| Crystal | Space group | Case | Theory | Remark | Result |
|---|---|---|---|---|---|
| LiIn5S4Se4 | P-42m, tetragonal | +2% strain along the [110] axis, no transverse cell relaxation | PBEsol | doubtful | reciprocal of the direction-averaged inverse hole effective mass 0.405 m₀ |
| Zr4Ni5Ag3Sn4 | P-43m, cubic | - | PET-OMat-S (machine-learned potential) | - | V/N 17.2 Å3/atom |
| PbBr4 | C2/c, monoclinic | at 8 GPa | HSE06+D3 | - | lattice constant a 11.59 Å; unit-cell parameter b 5.075 Å; unit-cell edge length c 10.04 Å; density ρ 6.601 g/cm³; average nearest-neighbour interatomic distance 2.508 Å; mean Pb-site bond distance (CN = 4) 2.508 Å |
| FeNi4 | I4/m, tetragonal | - | r2SCAN | - | heat of formation -0.06 eV/atom |
| Co3AgCu4 | Cm, monoclinic | - | PBEsol | - | heat of formation 0.23 eV/atom |
| HfPdSb | P-62m, hexagonal | - | r2SCAN | - | lattice constant a 6.980 Å; unit-cell edge length c 4.146 Å; density ρ 11.58 g/cm³; average nearest-neighbour interatomic distance 2.725 Å; shortest Sb–neighbor distance in the first coordination shell 2.626 Å; maximum first-shell Sb–neighbour separation r_max 2.955 Å |
| CdMgSeTe | R3m, rhombohedral | - | r2SCAN | - | calculated Eg 1.53 eV |
| Cd2Hg2SeTe3 | P3m1, trigonal | - | MACE-MPA-0 (machine-learned potential) | - | VRH shear modulus G 12.42 GPa; Young's modulus (Voigt–Reuss–Hill average) 33.23 GPa; elastic stiffness coefficient c11 53.83 GPa; elastic stiffness coefficient c12 30.80 GPa; elastic stiffness coefficient c13 20.51 GPa; elastic stiffness coefficient c33 57.70 GPa |